Calculated properties

Zr3Rh2Cu (P4/mmm, no. 123)
functional: vdW-DF-cx
calculated band gap: 0.0 eV

BSi2Sb (I-42d), on the lattice of BSi2As
functional: PBEsol+D3
calculated band gap: 0.0 eV